First-principles data

According to r2SCAN with HSE06 band edges, a Li atom occupying a Mg lattice site in CuMg2AlSe4 (space group #121) (growth conditions giving the lowest defect formation energy) has a ΔHf (EF = E_VBM + Eg/2) of 0.11 eV.

At the r2SCAN with HSE06 band edges level, a vacant O site in Y(SeO3)F (space group #11) (2e (0.08, 0.25, 0.48), under optimal growth conditions for forming this defect) (remark: further charges may be stable) shows a ΔHf (EF = E_VBM + Eg/2) of 1.61 eV.

At the r2SCAN with HSE06 band edges level, P vacancy in MgP2 (space group P43212) (site 8b at 0.02 0.02 0.63, in the growth that favours it most) shows a ΔHf (EF = E_VBM + Eg/2) of 2.16 eV.

According to r2SCAN with HSE06 band edges, a native S interstitial in ordered ZnSe0.5S0.5 (space group #115) (growth conditions giving the lowest defect formation energy) has a ΔHf (EF = E_VBM + Eg/2) of 2.18 eV.

According to r2SCAN with HSE06 band edges, a vacant O site in BaHf(PO4)2 (space group #164) (Wyckoff 2d, x = 1/3, y = 2/3, z = 0.06, chemical potentials most favourable to this defect) (remark: further charges may be stable; The perfect crystal gains by a distortion that a defect or a carrier set off in another calculation, so it is probably unstable at 0 K, and these numbers are for the undistorted form; From another starting structure this defect rearranged the whole cell, so a lower form exists, its energies are upper limits, and its levels may be wrong) has a ΔHf (EF = E_VBM + Eg/2) of 0.89 eV.

According to r2SCAN with HSE06 band edges, a vacant P site in Ca3Ga2P4 (space group #15) (8f position, fractional coordinates 0.15, 0.09, 0.94, synthesis conditions most favouring the defect) (remark: further charges may be stable) has a ΔHf (EF = E_VBM + Eg/2) of 1.87 eV.

According to r2SCAN with HSE06 band edges, an interstitial H atom in Ag2HfF6 (space group #189) (growth conditions giving the lowest defect formation energy) has a ΔHf (EF = E_VBM + Eg/2) of 1.61 eV.

At the r2SCAN with HSE06 band edges level, a native Ti interstitial in La2Ti2O7 (space group #4) (growth conditions giving the lowest defect formation energy) (remark: further charges may be stable) shows a ΔHf (EF = E_VBM + Eg/2) of -4.77 eV.

At the r2SCAN with HSE06 band edges level, Sb on Al's site in SrAl2Sb2O7 (space group R32) (in the growth that favours it most) (remark: further charges may be stable) shows a ΔHf (EF = E_VBM + Eg/2) of 1.20 eV.

According to r2SCAN with HSE06 band edges, a Sb atom occupying a Ge lattice site in stannite Cu2ZnGeSe4 (growth conditions giving the lowest defect formation energy) has a ΔHf (EF = E_VBM + Eg/2) of 1.05 eV.

At the r2SCAN+rVV10 with HSE06 band edges level, Al on Be's site in Zn3BeTe4 (space group P-43m) (in the growth that favours it most) shows a ΔHf (EF = E_VBM + Eg/2) of 0.49 eV.

At the r2SCAN with HSE06 band edges level, a native In interstitial in CaIn2S4 (space group #66) (growth conditions giving the lowest defect formation energy) (remark: further charges may be stable) shows a ΔHf (EF = E_VBM + Eg/2) of 0.71 eV.

According to r2SCAN+rVV10 with HSE06 band edges, N on S's site in As2Se2S (space group C2/m) (in the growth that favours it most) has a ΔHf (EF = E_VBM + Eg/2) of 2.19 eV.

At the r2SCAN with HSE06 band edges level, a vacant vanadium site in AlVO4 (space group #2) (2i, frac. coords. 0.0 0.5 0.76, growth conditions minimizing the defect's E_form) (remark: further charges may be stable) shows a ΔHf (EF = E_VBM + Eg/2) of 6.21 eV.

According to r2SCAN with HSE06 band edges, antisite Mo on the Zn sublattice in double perovskite Ba2ZnMoO6 (growth conditions giving the lowest defect formation energy) has a ΔHf (EF = E_VBM + Eg/2) of -5.77 eV.

At the r2SCAN with HSE06 band edges level, an interstitial H atom in La3AgSiS7 (space group #173) (growth conditions giving the lowest defect formation energy) shows a ΔHf (EF = E_VBM + Eg/2) of 1.60 eV.

At the r2SCAN+rVV10 with HSE06 band edges level, a Tm atom occupying a Hg lattice site in ordered Hg0.25Cd0.75Te (space group #115) (growth conditions giving the lowest defect formation energy) shows a ΔHf (EF = E_VBM + Eg/2) of 0.89 eV.

At the r2SCAN+rVV10 with HSE06 band edges level, a Li atom occupying a Ca lattice site in Ca6Sb2AsP (space group #14) (4e (0.37, 0.05, 0.25), under optimal growth conditions for forming this defect) (remark: further charges may be stable) shows a ΔHf (EF = E_VBM + Eg/2) of 1.06 eV.

At the r2SCAN with HSE06 band edges level, an interstitial H atom in WSb2O6 (space group #2) (growth conditions giving the lowest defect formation energy) shows a ΔHf (EF = E_VBM + Eg/2) of -0.10 eV.

At the r2SCAN with HSE06 band edges level, an O atom occupying an As lattice site in Ti2Ir2BiAs (space group #6) (1b (0.12 0.5 0.88), allowed μi giving the lowest defect E_form) (remark: further charges may be stable) shows a ΔHf (EF = E_VBM + Eg/2) of 5.45 eV.

According to r2SCAN with HSE06 band edges, a Cu atom occupying a Zn lattice site in 10H-ZnS (space group #186) (2b site (1/3, 2/3, 0.4), under the growth conditions most favorable for the defect) has a ΔHf (EF = E_VBM + Eg/2) of 0.04 eV.

At the r2SCAN with HSE06 band edges level, antisite S on the Cd sublattice in ordered Mg0.8Cd0.2S (space group #119) (growth conditions giving the lowest defect formation energy) shows a ΔHf (EF = E_VBM + Eg/2) of 2.24 eV.

According to r2SCAN with HSE06 band edges, Zr on Sc's site in Sr2ScTaO6 (space group P21/c) (in the growth that favours it most) (remark: further charges may be stable) has a ΔHf (EF = E_VBM + Eg/2) of -1.84 eV.

According to r2SCAN with HSE06 band edges, an interstitial H atom in Mg2InSbN4 (space group #31) (growth conditions giving the lowest defect formation energy) has a ΔHf (EF = E_VBM + Eg/2) of 0.34 eV.